r2SCAN run on InN3ScY (space group Pm) (remark: doubtful) finished: hole effective mass (harmonic mean over directions) = 0.652 mₑ
PBEsol run on yttrium scandate (YScO3) (space group P3m1) finished: hole effective mass (harmonic mean over directions) = 0.874 mₑ
PBE+D3(BJ) run on HgF2 (space group Fm-3m), at 2.5 GPa finished: hole effective mass (harmonic mean over directions) = 2.620 mₑ
WC run on cubic perovskite lead zirconate (remark: doubtful) finished: hole effective mass (harmonic mean over directions) = 1.639 mₑ
PBEsol run on AlAsInP (space group Pmm2) finished: hole effective mass (harmonic mean over directions) = 0.181 mₑ
PBEsol run on scandium arsenate (ScAsO4) (space group I-4), with the lattice vectors of ScPO4 (remark: doubtful) finished: hole effective mass (harmonic mean over directions) = 3.562 mₑ
PBEsol run on BeZnSeTe (space group P3m1) finished: hole effective mass (harmonic mean over directions) = 0.287 mₑ
PBEsol run on Mg3S5SeZn3 (space group P3m1) finished: hole effective mass (harmonic mean over directions) = 0.420 mₑ
PBE run on Al2As3Ga (space group Cm), Cm atomic arrangement with 39% mixed pairs finished: hole effective mass (harmonic mean over directions) = 0.169 mₑ
PBE run on BaO6PbTi2 (space group Pmm2), under biaxial strain of +3% in the (100) plane (remark: doubtful) finished: hole effective mass (harmonic mean over directions) = 1.485 mₑ
PBEsol run on AlAsGaSb (space group R3m) finished: hole effective mass (harmonic mean over directions) = 0.110 mₑ, modulus of rigidity (Hill average) = 34.84 GPa, aggregate Young's modulus Y (VRH) = 87.79 GPa, elastic stiffness c11 = 114.4 GPa, elastic stiffness c12 = 37.86 GPa
optB86b-vdW run on Ge2N2O (space group Cc) finished: hole effective mass (harmonic mean over directions) = 1.880 mₑ